Q: What does harmonic transition-state theory on optB88-vdW//rev-vdW-DF2 give for the reaction CCO* → C2* + O* on Mo(110) precovered with 10.7 O per nm² (1.12 nm² cell) (remark: the same calculation in rev-vdW-DF2 missed its lab check on clean surfaces' barriers; the layer rearranges into a higher form than its reference, and a lower one may exist; the layer has a lower arrangement that the search missed; the barrier may be too high, as the path starts above the reactants' lowest state)?
A: The common logarithm of the rate constant of the back reaction in s⁻¹ per site, at 300 °C and unit coverages is -5.5.